With r2SCAN+rVV10 and r2SCAN, we obtain for CdAlBiTe (R3m, no. 160) an average electronic contribution to the dielectric constant of 11.45.